DFT results

r2SCAN meta-GGA run on Gd2Ni2O5 (C2/c) finished: calculated density = 7.98 g/cm³, energy relative to competing phases = 86 meV/atom, cohesive energy = 6.01 eV atom⁻¹
r²SCAN+D4 run on Ta8Al (I4/mmm) finished: calculated density = 15.33 g/cm³, energy relative to competing phases = 57 meV/atom, DOS at E_F = 0.98 per eV per atom
r2SCAN meta-GGA run on CuIn2AsS2 (I-4m2) finished: calculated density = 5.08 g/cm³, energy relative to competing phases = 34 meV/atom, cohesive energy = 3.43 eV atom⁻¹, DOS at E_F = 0.00 per eV per atom
r²SCAN+rVV10 run on Rb2Ag2SnTe4 (Fmm2) finished: calculated density = 5.64 g/cm³, energy relative to competing phases = -4 meV/atom, cohesive energy = 2.99 eV atom⁻¹
r2SCAN meta-GGA run on Ba3Ti3O6(BO3)2 (P-62m) finished: calculated density = 4.99 g/cm³, energy relative to competing phases = 14 meV/atom, cohesive energy = 6.55 eV atom⁻¹
r2SCAN meta-GGA run on LaCd2 (P6/mmm) finished: calculated density = 7.48 g/cm³, energy relative to competing phases = -40 meV/atom, cohesive energy = 2.45 eV atom⁻¹, DOS at E_F = 0.72 per eV per atom
r²SCAN+rVV10 run on monoclinic ZnWO4 finished: calculated density = 8.00 g/cm³, energy relative to competing phases = -74 meV/atom, cohesive energy = 5.76 eV atom⁻¹ [experiment: density = 7.872 g/cm³ (sanmartinite (wolframite type), 298 K, X-ray density, X-ray diffraction)]
r2SCAN meta-GGA run on Mn4Fe2Ga3 (I4/mmm) finished: calculated density = 7.33 g/cm³, energy relative to competing phases = 56 meV/atom, cohesive energy = 3.54 eV atom⁻¹, DOS at E_F = 0.39 per eV per atom
r2SCAN meta-GGA run on RbSn3 (P63/mmc) finished: calculated density = 4.99 g/cm³, energy relative to competing phases = 80 meV/atom, cohesive energy = 2.77 eV atom⁻¹, DOS at E_F = 0.35 per eV per atom
r2SCAN meta-GGA run on Sr7Au5 (C2/m) finished: calculated density = 6.32 g/cm³, energy relative to competing phases = 40 meV/atom, cohesive energy = 3.15 eV atom⁻¹, DOS at E_F = 0.51 per eV per atom
r2SCAN meta-GGA run on Ta3SiN (Cmcm) finished: calculated density = 14.00 g/cm³, energy relative to competing phases = 84 meV/atom, cohesive energy = 7.51 eV atom⁻¹, DOS at E_F = 0.33 per eV per atom
r2SCAN meta-GGA run on Ti2TaSb2 (P4/mbm) finished: calculated density = 8.94 g/cm³, energy relative to competing phases = 233 meV/atom, cohesive energy = 4.72 eV atom⁻¹, DOS at E_F = 0.66 per eV per atom
rev-vdW-DF2 run on Sb4PSe7 (P-3m1) finished: calculated density = 5.74 g/cm³, energy relative to competing phases = 75 meV/atom, DOS at E_F = 0.30 per eV per atom
GGA-PBEsol run on CaNiIn4 (Cmcm) finished: calculated density = 7.07 g/cm³, energy relative to competing phases = -3 meV/atom, DOS at E_F = 0.35 per eV per atom
r²SCAN+rVV10 run on CrVO4-type TlPO4 finished: calculated density = 6.44 g/cm³, energy relative to competing phases = -32 meV/atom, cohesive energy = 4.67 eV atom⁻¹
r2SCAN meta-GGA run on LiBa3Zr5Ta3O21 (Cmc21) finished: calculated density = 6.25 g/cm³, energy relative to competing phases = 42 meV/atom, cohesive energy = 7.05 eV atom⁻¹